Calculated properties

1. Si(100)-(2×1) slab fully H-capped at the dimers, one H per dimer atom, etch step (*Si)2(*SiH)SiH + H2O(g) + NH3(g) → (*Si)2(*SiH)Si(OH) + H2(g) + NH3(g) (H2O replacing H, with NH3 as the proton's relay), 1.18 nm² cell: transition-state theory on rev-vdW-DF2//r2SCAN+rVV10 (remark: r2SCAN+rVV10 missed its lab check on barriers; the saddle may be that of another motion) common logarithm of the elementary-step rate constant in s⁻¹ at 25 °C, referenced to the adsorbed state 0.0, common logarithm of the elementary-step rate constant in s⁻¹ at 250 °C, referenced to the adsorbed state 4.5, common logarithm of the elementary-step rate constant in s⁻¹ at 600 °C, referenced to the adsorbed state 6.7
2. amorphous SiO$_{2}$ with a surface OH density of 4.1 nm⁻², etch step (*O)3Si(OH) + H2O(g) + H2O(g) → (*O)2Si(OH)2 + *OH + H2O(g) (H2O breaking the Si-O back bond, with a second H2O as the proton's relay), at the Si that starts bonded to O at 1.60, O at 1.63, O at 1.64 and O at 1.64 Å, whose 1.64 Å bond breaks, 1.45 nm² cell: transition-state theory on HSE06-D3(BJ)//r2SCAN+rVV10 with a ωB97M-V cluster correction (remark: r2SCAN+rVV10 missed its lab check on barriers; a higher saddle may lie on the way; one patch of a glass that a learned potential made; one site of one small amorphous model; the surface is metastable, as it has a lower form) decadic logarithm of the barrier-crossing rate constant in s⁻¹ from the adsorbed state at 25 °C -14.4, decadic logarithm of the barrier-crossing rate constant in s⁻¹ from the adsorbed state at 250 °C -3.5, decadic logarithm of the barrier-crossing rate constant in s⁻¹ from the adsorbed state at 600 °C 2.3
3. Si$_{0.5}$Ge$_{0.5}$(100)-(2×1) with its dimer atoms each bearing one F, etch step (*Si)2GeF2 → the surface without it + GeF2(g) (GeF2 leaving; once the site has reacted with 1 F2), at a site where one Ge atom starts bonded to F at 1.72, F at 1.77, Si at 2.39, Si at 2.40 Å, 1.22 nm² cell: transition-state theory on r2SCAN+rVV10 (remark: this method missed its lab check on barriers; one random arrangement of the alloy; the products lie above the transition state) log10 of the barrier-crossing rate constant in s⁻¹ at 25 °C -19.8, log10 of the barrier-crossing rate constant in s⁻¹ at 250 °C -5.4, log10 of the barrier-crossing rate constant in s⁻¹ at 600 °C 2.3
4. NH$_{2}$/NH-terminated β-Si$_{3}$N$_{4}$(0001) (6.0 NH$_{2}$ nm⁻², 6.0 NH nm⁻²), reaction N-H* + SiH(NMe2)3 → N-SiH(NMe2)2* + HNMe2 (first ligand exchange), 1.50 nm² cell: transition-state theory on ωB97M-V//r2SCAN+rVV10 with a CCSD(T) cluster correction (remark: r2SCAN+rVV10 missed its lab check on barriers) log k (base 10, s⁻¹) referenced to the adsorbed state, T = 100 °C -7.5, log k (base 10, s⁻¹) referenced to the adsorbed state, T = 200 °C -3.3, log k (base 10, s⁻¹) referenced to the adsorbed state, T = 300 °C -0.6, log k (base 10, s⁻¹) referenced to the adsorbed state, T = 400 °C 1.4
5. H-terminated Ge(110), reaction GeH2(g) + H* → GeH3* (insertion in a surface bond) at a surface Ge atom, 1.36 nm² cell: transition-state theory on ωB97M-V//r2SCAN+rVV10 (remark: not checked against measurements) log k (base 10, s⁻¹) referenced to the adsorbed state, T = 300 °C 11.5, log k (base 10, s⁻¹) referenced to the adsorbed state, T = 400 °C 11.8, log k (base 10, s⁻¹) referenced to the adsorbed state, T = 500 °C 12.0
6. Si(001)-(2×1):H with one C atom immediately below the reaction site, which is itself not part of the H coverage, reaction Cl* + H* → HCl(g) (recombinative desorption) at neighbouring atoms of two dimers in one row (Si-Cl and Si-H), 2.36 nm² cell: transition-state theory on HSE06-D3(BJ)//r2SCAN+rVV10 with a ωB97M-V cluster correction (remark: r2SCAN+rVV10 missed its lab check on barriers; the products lie above the transition state; the saddle may be that of another motion) log₁₀ of the first-order rate constant for barrier crossing at 400 °C, in s⁻¹ -11.0, log₁₀ of the first-order rate constant for barrier crossing at 600 °C, in s⁻¹ -5.3, log₁₀ of the first-order rate constant for barrier crossing at 800 °C, in s⁻¹ -1.8, log₁₀ of the first-order rate constant for barrier crossing at 1000 °C, in s⁻¹ 0.7
7. monoclinic HfO$_{2}$($\bar{1}$11) with hydroxyl coverages of 2.3 OH/nm² (terminal) and 2.3 OH/nm² (bridging), reaction O-H* + HfBr4 → O-HfBr3* + HBr (first ligand exchange), 1.31 nm² cell: transition-state theory on rev-vdW-DF2//r2SCAN+rVV10 (remark: r2SCAN+rVV10 missed its lab check on barriers; a lower path may exist; other bonds change too; the products lie above the transition state) log k (base 10, s⁻¹) referenced to the adsorbed state, T = 100 °C 4.1, log k (base 10, s⁻¹) referenced to the adsorbed state, T = 200 °C 5.9, log k (base 10, s⁻¹) referenced to the adsorbed state, T = 300 °C 7.1, log k (base 10, s⁻¹) referenced to the adsorbed state, T = 400 °C 7.9
8. Pt(111) with a terrace Cl coverage of 3.7 nm⁻², etch step *PtCl + *Cl → PtCl2(g) (the Pt is an adatom, and takes Cl from the terrace), 1.07 nm² cell: transition-state theory on RPBE//r2SCAN+rVV10 (remark: not checked against measurements; a higher saddle may lie on the way; its electronic state is in doubt; the products lie above the transition state; the saddle may be that of another motion) log10 of the barrier-crossing rate constant in s⁻¹ at 25 °C 7.0, log10 of the barrier-crossing rate constant in s⁻¹ at 250 °C 9.4, log10 of the barrier-crossing rate constant in s⁻¹ at 600 °C 10.7
9. α-Al$_{2}$O$_{3}$(0001), hydroxylated, 15.3 bridging OH groups/nm², reaction O-SiMe3* + NH3 → O-H* + SiMe3(NH2) (inhibitor's displacement; following O-H* + SiMe3(NMe2) → O-SiMe3* + HNMe2; the grafted Si is bonded to one O of the surface), 1.37 nm² cell: transition-state theory on HSE06-D3(BJ)//r2SCAN+rVV10 (remark: not checked against measurements) log k (base 10, s⁻¹) referenced to the adsorbed state, T = 300 °C -8.4, log k (base 10, s⁻¹) referenced to the adsorbed state, T = 400 °C -5.5
10. GaN (11$\bar{2}$0) surface, otherwise clean, reaction NH2* → NH* + H* (decomposition of an adsorbed fragment; the group's H moves to a surface N atom that is three or more bonds from its site, and its N atom bonds to a surface Ga atom that is two bonds from its site) at two bonded surface atoms (Ga-NH2 and N-H), 1.14 nm² cell: transition-state theory on rev-vdW-DF2//r2SCAN+rVV10 (remark: r2SCAN+rVV10 missed its lab check on barriers) log₁₀ of the first-order rate constant for barrier crossing at 700 °C, in s⁻¹ 4.8, log₁₀ of the first-order rate constant for barrier crossing at 900 °C, in s⁻¹ 6.1, log₁₀ of the first-order rate constant for barrier crossing at 1100 °C, in s⁻¹ 7.1